Simulation summary

Within r2SCAN, the Cu-for-Si substitution at the coincidence interface of Ta-terminated TaN(0001) (WC structure type) on Pnma NiSi(010) (energetically preferred site, 1.42 nm² of interface per solute atom, 5:19 surface cells matched at 7.4°, mismatch strain of 3.5% and -3% taken up by TaN) (remark: an idealized interface, with no sites tried inside the TaN) is found to have a shortest Cu-Ni distance from the solute of 2.44 Å, a shortest Cu-Si distance from the solute of 2.50 Å, a shortest Cu-Ta distance from the solute of 2.58 Å, a Bader charge of the Cu solute of -0.20 e and a Voronoi volume of the Cu solute of 13.4 Å³. Within r²SCAN+rVV10, the reaction Zr* + 4 F* + SiBr4(g) → ZrF3Br(g) + SiFBr3(g) at the added Zr atom (originally bonded to 6 F) on β-ZrF4(100) with one added ZrF4 unit (1.54 nm² cell) (remark: this method missed its lab check on which materials etch) is found to have an overall reaction energy per atom removed of 1.66 eV. Within r²SCAN+rVV10, the band of the Ti-Cl stretch of Cl bonded to Mo and Ti (one mode per cell) at the reacting site after the step TiCl2* → TiCl* + Cl* (earlier: TiCl4 dissociates at its bond to Cl, then the fragment gives Cl to the face) on clean Mo(110) (1.1 nm² per periodic cell) (remark: the product may have lower forms) is found to have a mean length of the stretching bonds of 2.328 Å and a Cartesian force constant between the bond's two atoms (along the bond) of 7.3 eV/Å². Within binary-encounter-Bethe (BEB) theory on G0W0 levels//ωB97X-D3(BJ), gaseous GaBr (name: gallium monobromide) (remark: not checked against measurements) is found to have a total electron-impact ionization cross section at 70 eV of 7.96 Å², a total electron-impact ionization cross section at 100 eV of 7.45 Å², a total electron-impact ionization cross section at 200 eV of 5.75 Å², a total electron-impact ionization cross section at 500 eV of 3.47 Å² and a total electron-impact ionization cross section at 1000 eV of 2.17 Å². O on N's site with added H near the interface of Al2O3 on GaN(0001) (4.1 Å inside GaN from interface 1, Al2O3/GaN on the (0001) Ga face) was studied in HSE06 (remark: one site in one model; the passivant doesn't stay bonded at the defect; its depth differs with its charge; this method missed its lab check), where its transition level above valence band of GaN (+2/0) equals 2.52 eV. Within PBEsol, a kink in a densely packed, square-faceted step of type A on the (111) facet of iridium (Ir) (Fm-3m) (Ir atom with coordination number 11 (cutoff 3.25 Å) on the unreconstructed (659) vicinal surface, kink spacing 9.5 Å, terrace width 8.9 Å) is found to have an outward displacement from the bulk site (normal to the vicinal surface) of 0.07 Å, a mean change in its bond lengths from the bulk of -0.2 % and a centre of its occupied d states (relative to the Fermi level) of -3.61 eV. the gas-phase conversion of WO2Cl2 to WO2(CH3CH2O)Cl via protonolysis by CH3CH2OH with release of HCl was studied in transition-state theory with Eckart tunneling on PW6B95-D3(BJ)//ωB97X-D3(BJ) (remark: the same calculation in ωB97M-V missed its lab check on rates), where its log10 of the rate constant in cm³ molecule⁻¹ s⁻¹ (100 °C, high-pressure limit) equals -17.6, its log10 of the rate constant in cm³ molecule⁻¹ s⁻¹ (200 °C, high-pressure limit) equals -17.1, its log10 of the rate constant in cm³ molecule⁻¹ s⁻¹ (300 °C, high-pressure limit) equals -16.7 and its log10 of the rate constant in cm³ molecule⁻¹ s⁻¹ (400 °C, high-pressure limit) equals -16.4. Within r²SCAN+rVV10, antipolar ZrO2 (orthorhombic, Pbca, No. 61) with site occupancies of 6.25% Nb (cation) and 3.12% N (anion) (relaxed lattice parameters and positions (zero stress), one Zr30Nb2O62N2 SQS, no configurational averaging) is found to have a mean Bader charge of Nb of 2.74 e, a mean Bader charge of Zr of 2.69 e, a mean Bader charge of O of -1.34 e and a mean Bader charge of N of -1.52 e. the aqueous complexation of [Sb(H3SiO4)(OH)2] by H4SiO4 to produce [Sb(H3SiO4)2(OH)(H2O)] (ligand, in any protonation state: silicate) was studied in PBE0-D3(BJ)/SMD//B3LYP-D4 with 12 explicit outer waters (remark: not checked against measurements, and ωB97M-V/SMD's mean absolute error on binding constants is 2.5 log units), where its log10 of the equilibrium constant at 25 °C equals -0.9. F_O in amorphous Ga-Zn oxide (Ga:Zn = 1:5) (total charge +1, fluoride configuration, first shell of F: 3 Zn at 2.04, 2.13 and 2.15 Å) was studied in r2SCAN (remark: a learned potential made the glass), where its highest harmonic wavenumber of the defect's atoms, with the host held equals 317 cm-1 and its Bader charge of that F equals -0.79 e. A Zn atom (bonded to 4 O; 3.98 Å from the defect) at interstitial H (charge +1; as a hydroxyl; nearest metals Zn at 2.3 Å, Ga at 2.4 Å, Zn at 2.5 Å, Ga at 2.6 Å and Zn at 3.1 Å) in a-In–Ga–Zn–O with cation ratio In:Ga:Zn = 1:1:4 was studied in r2SCAN (remark: such values missed their lab check; a learned potential made the glass; includes a lasting rearrangement of the glass), where its quadrupole coupling C_Q of ⁶⁷Zn equals 14.2 MHz and its field-gradient asymmetry η equals 0.48. Within HSE06, an O vacancy near the SiO2/Si0.75Ge0.25(110) interface, with Si0.75Ge0.25 strained to Si (within a-SiO2, 2.6 Å beyond interface 2, first shell of 2 Si) (remark: one site in one model; a metastable level; the carrier is trapped on other atoms nearby; its rebonding leaves an atom further out short of a bond; this method missed its lab check) is found to have a transition level above valence band of Si0.75Ge0.25 (+2/+1) of 0.00 eV, a transition level below conduction band of Si0.75Ge0.25 (+2/+1) of 0.89 eV, a transition level above valence band of amorphous SiO2 (+2/+1) of 3.87 eV and a transition level below conduction band of amorphous SiO2 (+2/+1) of 3.61 eV.